First-principles data

InAgSrF6 (space group No. 102) by DFT (r2SCAN) => electric field gradient Vzz at In 4.17 ×10²¹ V/m², (Vxx − Vyy)/Vzz at the In site 0.47, magnitude of CQ(In) 77.9 MHz, highest zero-field quadrupole resonance frequency of the In nuclei 12.7 MHz
Mn6Cu4Sr8O15S4 (space group No. 12) by DFT (r2SCAN) => electric field gradient Vzz at S 1.89 ×10²¹ V/m², (Vxx − Vyy)/Vzz at the S site 0.12, magnitude of CQ(S) 3.17 MHz, highest zero-field quadrupole resonance frequency of the S nuclei 1.59 MHz
Y6GeSi2S3 (space group No. 12) by DFT (r2SCAN) => electric field gradient Vzz at Ge -1.36 ×10²¹ V/m², (Vxx − Vyy)/Vzz at the Ge site 0.44, magnitude of CQ(Ge) 6.46 MHz, highest zero-field quadrupole resonance frequency of the Ge nuclei 1.06 MHz, electric field gradient Vzz at Si -0.47 ×10²¹ V/m², (Vxx − Vyy)/Vzz at the Si site 0.10
ZrYSb2 (space group No. 166) by r²SCAN+rVV10 => electric field gradient Vzz at Sb -0.96 ×10²¹ V/m², (Vxx − Vyy)/Vzz at the Sb site 0.00, magnitude of CQ(Sb) 12.6 MHz, highest zero-field quadrupole resonance frequency of the Sb nuclei 3.78 MHz
GaCuRh2 (space group No. 123) by DFT (r2SCAN) => electric field gradient Vzz at Ga 1.69 ×10²¹ V/m², (Vxx − Vyy)/Vzz at the Ga site 0.00, magnitude of CQ(Ga) 6.99 MHz, highest zero-field quadrupole resonance frequency of the Ga nuclei 3.50 MHz
AuPd8Sb2 (space group No. 8) by DFT (r2SCAN) => electric field gradient Vzz at Sb -6.22 ×10²¹ V/m², (Vxx − Vyy)/Vzz at the Sb site 0.05, magnitude of CQ(Sb) 81.6 MHz, highest zero-field quadrupole resonance frequency of the Sb nuclei 24.5 MHz
SrRhSn4 (space group Cmcm) by DFT (r2SCAN) => electric field gradient Vzz at Sr 2.09 ×10²¹ V/m², (Vxx − Vyy)/Vzz at the Sr site 0.48, magnitude of CQ(Sr) 15.4 MHz, highest zero-field quadrupole resonance frequency of the Sr nuclei 2.52 MHz, electric field gradient Vzz at Rh 2.54 ×10²¹ V/m², (Vxx − Vyy)/Vzz at the Rh site 0.09
SnPbRb2Cl6 (space group No. 14) by r²SCAN+rVV10 => electric field gradient Vzz at Sn 1.02 ×10²¹ V/m², (Vxx − Vyy)/Vzz at the Sn site 0.75
AlZn2Fe (space group No. 139) by DFT (r2SCAN) => electric field gradient Vzz at Al 2.54 ×10²¹ V/m², (Vxx − Vyy)/Vzz at the Al site 0.00, magnitude of CQ(Al) 9.01 MHz, highest zero-field quadrupole resonance frequency of the Al nuclei 2.70 MHz
HfCoF6 (space group No. 12) by r²SCAN+U+rVV10 => electric field gradient Vzz at Co -9.16 ×10²¹ V/m², (Vxx − Vyy)/Vzz at the Co site 0.08, magnitude of CQ(Co) 93.1 MHz, highest zero-field quadrupole resonance frequency of the Co nuclei 19.9 MHz, electric field gradient Vzz at Hf 21.6 ×10²¹ V/m², (Vxx − Vyy)/Vzz at the Hf site 0.93
BiAu2Ba2 (space group No. 71) by r²SCAN+rVV10 => electric field gradient Vzz at Ba 5.17 ×10²¹ V/m², (Vxx − Vyy)/Vzz at the Ba site 0.68, magnitude of CQ(Ba) 29.5 MHz, highest zero-field quadrupole resonance frequency of the Ba nuclei 15.8 MHz, electric field gradient Vzz at Bi -58.1 ×10²¹ V/m², (Vxx − Vyy)/Vzz at the Bi site 0.36
MnSn2Te3 (space group Pnma) by r²SCAN+rVV10 => electric field gradient Vzz at Mn -1.79 ×10²¹ V/m², (Vxx − Vyy)/Vzz at the Mn site 0.79, magnitude of CQ(Mn) 14.3 MHz, highest zero-field quadrupole resonance frequency of the Mn nuclei 3.91 MHz